DFT results

- niobium gallium carbide (0001) [P6<sub>3</sub>/mmc]/strontium chloride (111) [Fm-3m] stack: r2SCAN+rVV10 shortest nearest-neighbour distance across the interface 2.66 Å, interface dipole potential 1.35 eV